DFT results

crystal & symmetry & method & calculated E$_{g}$ (direct) [eV] \\
\hline
B$_{2}$Na$_{2}$O$_{5}$Zn & C2/c & DFT (r2SCAN) & 4.06 \\